Within r²SCAN, Na₃Mg₂NpSe₆ (space group C2/m) is found to have a main component V_zz of the EFG tensor at Mg of 0.025 ×10²¹ V/m², a magnesium electric field gradient (EFG) asymmetry parameter of 0.43, an absolute value of the nuclear quadrupole coupling constant of magnesium of 0.121 MHz and a position of the highest-frequency peak in the magnesium NQR spectrum of 0.035 MHz.
Nb₅Mo₄Al (space group P4/mmm) was studied in r²SCAN, where its main component V_zz of the EFG tensor at Al equals -0.86 ×10²¹ V/m², its aluminum electric field gradient (EFG) asymmetry parameter equals 0.00, its absolute value of the nuclear quadrupole coupling constant of aluminum equals 3.05 MHz and its position of the highest-frequency peak in the aluminum NQR spectrum equals 0.914 MHz.